## Pb3SrNb2O9 [P-3m1, trigonal]
DFT (PBEsol) results
theoretical band-gap energy: 2.6 eV

## HgSnS [Pmn21]
DFT (r2SCAN) results
θD^el: 97.99 K